Calculated properties

Formula & Symmetry & Method & Remark & Formation enthalpy [eV atom⁻¹] \\
\hline
Nb3V3GeSi2 & P-62m, hexagonal & PBEsol & - & -0.55 \\
NaGdSe2 & R-3m, rhombohedral & optPBE-vdW & doubtful: it includes the strain energy of another functional's geometry & -1.77 \\
Mg3Hf2ZrNi3 & Amm2, orthorhombic & HSE06 & - & -0.16 \\
Co2Sn3 & P63/mmc & MACE-MPA-0 (machine-learned potential) & - & -0.03 \\
beta-B3Si & - & SOGGA11 & doubtful: it includes the strain energy of another functional's geometry & -0.04 \\
ordered Hf0.125Ti0.875S & P-6m2, hexagonal & r2SCAN & - & -1.66 \\
Co2Pt2PdNi & P4mm, tetragonal & MS1 & doubtful: it includes the strain energy of another functional's geometry & -0.18 \\
Pd5S2 & C2/c, monoclinic & PET-OMAD-S (machine-learned potential) & - & -0.27 \\